Simulation summary

Crystal & Space group & System & Theory & Result \\
\hline
cubic V7Rh & Im-3m & Au_Rh center, 1 in 4 & TM & average DOS within approximately ±0.4 eV of the Fermi level 1.228 states/eV per atom \\
tetragonal YSc2ZrSb2 & I4mm & W_Zr center, 1 in 5 & HSE06 & average DOS within approximately ±0.4 eV of the Fermi level 0.642 states/eV per atom \\
Zr6AuSn & Pm-3 & neutral Sn-on-Au antisite, 32-atom cell & PBEsol & average DOS within approximately ±0.4 eV of the Fermi level 0.930 states/eV per atom \\
NiAs-type AlAs & - & Na_Al center, 4.17% Na & HSE06 & average DOS within approximately ±0.4 eV of the Fermi level 0.234 states/eV per atom \\
monoclinic Y3Mg2Ga & C2/m & - & PBEsol & average DOS within approximately ±0.4 eV of the Fermi level 0.857 states/eV per atom; Voigt–Reuss–Hill shear modulus 29.94 GPa; VRH-averaged elastic modulus E 75.38 GPa; polycrystalline Poisson's ratio ν (Hill average) 0.259; isotropic aggregate VP 4.613 km s⁻¹; polycrystalline shear wave velocity 2.631 km s⁻¹ \\
orthorhombic Sr2Cu4GeAs3 & C222 & La_Sr center, 1 in 6 & HSE06 & average DOS within approximately ±0.4 eV of the Fermi level 0.234 states/eV per atom \\
tetragonal TiNb2Al2 & P4/mbm & - & LDA & average DOS within approximately ±0.4 eV of the Fermi level 0.795 states/eV per atom \\
Ir3Sn7 & Im-3m & Pt substituting for Ir, 1 in 12 & HSE06 & average DOS within approximately ±0.4 eV of the Fermi level 0.225 states/eV per atom \\